r²SCAN predicts that HgI4Li2 (I-42m) (under 0.5 GPa pressure) has a static k value of 6.8.

GGA-PBEsol gives wurtzite CSi (under +3% shear between [1-100] and [11-20]) a static k value of 10.7. Experimentally, unstrained CSi (6H, P63mc) has a static permittivity of 9.6 (298 K).

GGA-PBEsol gives Ag3PS4 (Pmn21) (remark: doubtful) a static k value of 10.1.

GGA-PBEsol predicts that BaO8S2Zn (R-3) has a static k value of 9.7.